1. Rh<sub>2</sub>W<sub>2</sub>C in R-3m, #166: AM05 mean density of states in a window of roughly ±0.2 eV centred on E<sub>F</sub> 0.782 states/eV per atom
2. ordered Hf<sub>0.25</sub>Zr<sub>0.75</sub>O<sub>2</sub> in R-3m, #166: PBE computed lowest direct bandgap 3.715 eV